First-principles data

We ran r2SCAN meta-GGA on a dilute Hf solute in MgSc2NbN4 (Cmmm) and found that its hafnium heat of solution is -3.77 eV, its solution energy of Hf at the solubility limit is -0.24 eV and its volume change per Hf solute atom is 3.0 Å3.